First-principles data

Calculations on an O atom (bonded to 3 In and 1 Ga; 3.51 Å from the defect) at interstitial H (charge +1; as a hydroxyl; nearest metals Zn at 2.4 Å, Ga at 2.5 Å, Zn at 2.5 Å, In at 2.9 Å and In at 3.1 Å) in amorphous In-Ga-Zn-O (In:Ga:Zn = 3:2:1) with LAK on r2SCAN geometries (remark: such values missed their lab check; a learned potential made the glass; the sign means little, as η is near 1) yield a ¹⁷O quadrupolar coupling constant C_Q of -1.54 MHz.

With LAK on r2SCAN geometries, we obtain for an O atom (bonded to 2 Ga and 2 Zn; 3.55 Å from the defect) at interstitial H (charge -1; as a hydroxyl; nearest metals Ga at 2.3 Å, Zn at 2.3 Å, Zn at 2.6 Å, Zn at 2.7 Å and Zn at 2.8 Å) in amorphous In-Ga-Zn-O (In:Ga:Zn = 1:3:6) (remark: such values missed their lab check; a learned potential made the glass; metals trap two of the electrons, and in HSE06 such forms are almost never as stable as charge +1) a ¹⁷O quadrupolar coupling constant C_Q of -2.06 MHz.

Calculations on an O atom (bonded to 2 In and 2 Zn; 3.92 Å from the defect) at two interstitial H from a split H2 (charge 0; as one H on metal and a hydroxyl; the metals nearest to either H are Zn at 1.8 Å, In at 2.0 Å, Zn at 2.5 Å, In at 2.6 Å and In at 2.6 Å) in amorphous ternary oxide containing indium and zinc in a mole ratio of 2 to 1 with DFT (r2SCAN) (remark: such values missed their lab check; a learned potential made the glass) yield a ¹⁷O quadrupolar coupling constant C_Q of -3.57 MHz and a η (EFG) of 0.78.

With LAK on r2SCAN geometries, we obtain for an O atom (bonded to 1 Ga and 3 Zn; 2.97 Å from the defect) at interstitial H (charge -1; as a hydroxyl; nearest metals Zn at 2.5 Å, In at 2.6 Å, Zn at 2.9 Å, In at 2.9 Å and Zn at 3.4 Å) in amorphous In-Ga-Zn-O (In:Ga:Zn = 1:1:4) (remark: such values missed their lab check; a learned potential made the glass; metals trap two of the electrons, and in HSE06 such forms are almost never as stable as charge +1; includes a lasting rearrangement of the glass) a ¹⁷O quadrupolar coupling constant C_Q of 2.73 MHz.

Calculations on an O atom (bonded to 2 In and 1 Ga at 1.85 to 2.35 Å) in amorphous ternary oxide containing indium and gallium in a mole ratio of 1 to 2 (no defects, quench #8) with LAK on r2SCAN geometries (remark: such values missed their lab check; a learned potential made the glass) yield a ¹⁷O quadrupolar coupling constant C_Q of 5.23 MHz.

Calculations on an O atom (bonded to 2 Ga and 1 Zn at 1.83 to 1.92 Å) in amorphous In-Ga-Zn-O (In:Ga:Zn = 1:2:1) (no defects, quench #5) with r2SCAN with semicore states (remark: such values missed their lab check; a learned potential made the glass) yield a ¹⁷O quadrupolar coupling constant C_Q of -4.21 MHz.

Calculations on an O atom (bonded to 4 Zn; 3.21 Å from the defect) at an O vacancy (charge 0; the missing O was bonded to 4 Zn; nearest metals Zn at 1.3 Å, Zn at 1.7 Å, Zn at 1.8 Å, Zn at 2.9 Å and Zn at 3.5 Å) in amorphous ternary oxide containing gallium and zinc in a mole ratio of 1 to 5 with HSE06 on r2SCAN geometries (remark: such values missed their lab check; a learned potential made the glass) yield a ¹⁷O quadrupolar coupling constant C_Q of 0.77 MHz.

Calculations on an O atom (bonded to 1 In and 3 Zn; 2.92 Å from the defect) at an O vacancy holding one H (charge -1; as H on metal; the missing O was bonded to 1 In and 3 Zn; nearest metals Zn at 2.2 Å, Zn at 2.2 Å, Zn at 2.2 Å, In at 2.3 Å and Zn at 2.7 Å) in amorphous ternary oxide containing indium and zinc in a mole ratio of 1 to 1 with DFT (r2SCAN) (remark: such values missed their lab check; a learned potential made the glass; it may ionize in a larger cell; metals trap two of the electrons, and in HSE06 such forms are almost never as stable as charge +1) yield a ¹⁷O quadrupolar coupling constant C_Q of -1.69 MHz and a η (EFG) of 0.82.

Calculations on an O atom (bonded to 2 Ga and 1 Zn; to 2 Ga and 2 Zn without the defect; 2.70 Å from the defect) at interstitial H (charge -1; as H on metal; nearest metals In at 1.9 Å, Ga at 1.9 Å, Zn at 2.6 Å, Ga at 2.8 Å and Zn at 3.1 Å) in amorphous In-Ga-Zn-O (In:Ga:Zn = 1:4:1) with HSE06 on r2SCAN geometries (remark: such values missed their lab check; a learned potential made the glass; usually not the lowest form at this charge; includes a lasting rearrangement of the glass) yield a ¹⁷O quadrupolar coupling constant C_Q of 5.50 MHz.

Calculations on an O atom (bonded to 2 In and 1 Zn at 1.87 to 2.19 Å) in amorphous ternary oxide containing indium and zinc in a mole ratio of 1 to 2 (no defects, quench #7) with LAK on r2SCAN geometries (remark: such values missed their lab check; a learned potential made the glass) yield a ¹⁷O quadrupolar coupling constant C_Q of -2.99 MHz.

With LAK on r2SCAN geometries, we obtain for an O atom (bonded to 2 In and 1 Zn; 3.37 Å from the defect) at an O vacancy holding one H (charge -1; as H on metal; the missing O was bonded to 2 In and 1 Ga; nearest metals In at 2.0 Å, In at 2.1 Å, Ga at 2.1 Å, Zn at 2.7 Å and Zn at 3.2 Å) in amorphous In-Ga-Zn-O (In:Ga:Zn = 2:1:1) (remark: such values missed their lab check; a learned potential made the glass; it may ionize in a larger cell; metals trap two of the electrons, and in HSE06 such forms are almost never as stable as charge +1) a ¹⁷O quadrupolar coupling constant C_Q of -4.61 MHz.

With LAK on r2SCAN geometries, we obtain for an O atom (bonded to 1 Ga and 3 Zn; 3.22 Å from the defect) at an O vacancy with one H 2.1 Å away (charge +1; as H on metal; the missing O was bonded to 3 Ga; the metals nearest to the vacant site are Ga at 1.9 Å, Ga at 2.2 Å, Ga at 2.4 Å, Zn at 2.6 Å and Zn at 2.7 Å) in amorphous ternary oxide containing gallium and zinc in a mole ratio of 1 to 2 (remark: such values missed their lab check; a learned potential made the glass) a ¹⁷O quadrupolar coupling constant C_Q of 3.37 MHz.

With LAK on r2SCAN geometries, we obtain for an O atom (neighbours Ga at 1.92 Å (which has 5 O), Ga at 1.94 Å (3 O), Zn at 2.02 Å (4 O), Zn at 2.08 Å (5 O); 2.94 Å from the defect) at an O vacancy holding two H (charge 0; as two H on metals; the missing O was bonded to 2 Ga and 2 Zn; nearest metals Ga at 2.2 Å, Ga at 2.4 Å, Zn at 2.5 Å, Zn at 2.6 Å and Ga at 3.6 Å) in amorphous ternary oxide containing gallium and zinc in a mole ratio of 2 to 1 (remark: such values missed their lab check; a learned potential made the glass) a ¹⁷O quadrupolar coupling constant C_Q of -2.72 MHz and a η (EFG) of 0.31.

Calculations on an O atom (bonded to 1 In and 2 Ga; 3.99 Å from the defect) at an O vacancy (charge +2; the missing O was bonded to 3 Ga; nearest metals Ga at 1.8 Å, Ga at 1.9 Å, Ga at 3.3 Å, Ga at 3.5 Å and Ga at 3.6 Å) in amorphous ternary oxide containing indium and gallium in a mole ratio of 1 to 5 with LAK on r2SCAN geometries (remark: such values missed their lab check; a learned potential made the glass; includes a lasting rearrangement of the glass) yield a ¹⁷O quadrupolar coupling constant C_Q of 5.12 MHz.

Calculations on an O atom (bonded to 4 In; 3.43 Å from the defect) at interstitial H (charge +1; as a hydroxyl; nearest metals In at 2.4 Å, In at 2.6 Å, Zn at 2.8 Å, In at 2.8 Å and In at 2.8 Å) in amorphous ternary oxide containing indium and zinc in a mole ratio of 5 to 1 with DFT (r2SCAN) (remark: such values missed their lab check; a learned potential made the glass) yield a ¹⁷O quadrupolar coupling constant C_Q of 3.40 MHz and a η (EFG) of 0.53.

Calculations on an O atom (bonded to 4 Zn at 1.90 to 2.10 Å) in amorphous In-Zn oxide (In:Zn = 1:5) (defect-free, quenched sample 6) with LAK on r2SCAN geometries (remark: such values missed their lab check; a learned potential made the glass) yield a ¹⁷O quadrupolar coupling constant C_Q of -1.77 MHz.